Li5PuO6 (C2/m) by DFT-r2SCAN => electron effective mass mn* (density of states) 3.0 mₑ, effective density of states in the conduction band at 300 K 1.3e+20 cm⁻³, CB1–CB2 separation within the CBM spin channel 0.15 eV, energy separation to the opposite-spin conduction band minimum 0.15 eV, valence-band hole effective mass 2.0 mₑ, valence-band density-of-states effective mass 2.7 mₑ
C9H5N3S (P-1) by r2SCAN + SOC => energy separation of the spin-split valence bands 0.00 meV, α (VB spin splitting) 0.00 eV Å, conduction-electron spin splitting 0.00 meV, spin-splitting parameter α of the conduction band 0.00 eV Å
Pt2FeZr (P4/mmm) by DFT-r2SCAN => μ_Zr -0.36 Bohr magnetons, μ_Fe 2.72 Bohr magnetons, μ_Pt 0.05 Bohr magnetons
Pt2Rh4Zr2B (I4/mmm) by DFT-r2SCAN => mean ε2 over 800–2500 nm (interband only, no Drude term) 24